Computed values

rev-vdW-DF2 run on Al(acac) adsorbed on Mo(111), acac: acetylacetonate finished: d_min(Al–Mo), adsorbate Al to surface Mo = 2.66 angstrom, d_min(C–Mo), adsorbate C to surface Mo = 2.19 angstrom, d_min(O–Mo), adsorbate O to surface Mo = 2.15 angstrom, r_max(C–C), adsorbate-internal bonds = 1.52 angstrom, longest intra-adsorbate Al-O bond length = 1.88 angstrom, longest intra-adsorbate C-O bond length = 1.43 angstrom